Simulation summary

## Ca3Ga2O6 [I4/mmm], +1% uniaxial strain along [100]
GW (G0W0@PBE) results
calculated E_g: 3.09 eV

## Na2ThSb2 [P-3m1]
SOGGA11 results
mean atomic volume: 32.6 A^3/atom

## CdTe [R3m]
DFT-HSE06 results
calculated E_g: 1.53 eV
measured: CdTe (sphalerite, F-43m): band gap 1.5 eV (at Γ)

## CdPt5Pd2 [I4/mmm], +3.6% shear strain between [001] and [100]
r²SCAN+D3(BJ) results
density of electronic states g(E) within roughly 0.2 eV on either side of the Fermi level: 1.067 states/eV per atom
shear stress τ: 3.050 GPa

## Ta5VPt2 [P-4m2], spins alternating (001) planes
TM results
net magnetic moment μ: 0.00 μ_B/atom

## Co8NiAg [P3m1], +3% biaxial strain in the (11-20) plane, other dimensions held
DFT-PBEsol results
density of electronic states g(E) within roughly 0.2 eV on either side of the Fermi level: 0.846 states/eV per atom
spin polarisation near the Fermi level: -62.75 %
largest on-site spin moment: 1.714 μB
strain energy per atom: 26.48 meV atom⁻¹
avg. in-plane stress (+ = tension): 12.14 GPa

## Mg3Dy [Fm-3m]
MACE-MPA-0 (machine-learned potential) results
remark: not the ground state
formation energy: -0.07 eV atom⁻¹

## TaTi2Se6 [C2/m]
r²SCAN+D3(BJ) results
formation energy: -1.17 eV atom⁻¹

## MgCu2F8 [I422]
DFT-r2SCAN results
mean atomic volume: 11.3 A^3/atom

## CoNiCu3 [Imm2], at 20 GPa
DFT-PBEsol results
lattice parameter along the a axis: 2.391 Å
lattice parameter b: 3.494 Å
lattice parameter c: 12.03 Å
density: 10.19 g/cm³
mean NN distance: 2.381 Å
minimum first-shell distance around Co: 2.367 Å

## VRhPd6 [P4/mmm]
SevenNet-l3i5 (machine-learned potential) results
elastic stiffness coefficient c44: 86.12 GPa
highest zone-center phonon frequency of the computed cell: 222.7 cm^-1
Hill-averaged Poisson ratio: 0.351
longitudinal acoustic velocity (polycrystalline average): 4.782 km s⁻¹
shear sound speed (polycrystalline): 2.293 km s⁻¹
θ_D from elastic constants: 311.0 K

## ZrAgAl [P-62m]
PET-MAD-S 1.6 (machine-learned potential) results
shear modulus (VRH average): 47.56 GPa
Young's modulus E in the Hill approximation: 125.2 GPa
elastic stiffness coefficient c11: 168.3 GPa
elastic stiffness coefficient c12: 74.40 GPa
elastic stiffness coefficient c13: 98.66 GPa
elastic stiffness coefficient c33: 145.7 GPa